Simulation summary

a-SiO₂ with an OH site density of 4.1 sites/nm², reaction [C4H6O2]H* + RuO4 → [C4H6O2]ORuO2(OH)* at a full inhibitor layer of butanoic acid (bound by nPrCOOH + OH* → C4H7O2* + H2O; 3.4 per nm²), less one molecule per cell,, 1.45 nm² slab cell, gas phase at 10 Pa
functional: transition-state theory on HSE06-D3(BJ)//r²SCAN+rVV10
remark: not checked against measurements; its electronic state is in doubt; one patch of a glass that a learned potential made; the slab has a lower form; with estimated vibrations
Arrhenius activation energy of the reaction from the adsorbed state at 250 °C: 0.98 eV
decadic logarithm of the rate coefficient in s⁻¹ for reaction out of the adsorbed state at 250 °C: 2.8
log10 of the backward rate constant (s⁻¹) at 250 °C: -8.4
log10 of the probability of reaction per gas-surface collision at 250 °C: -8.8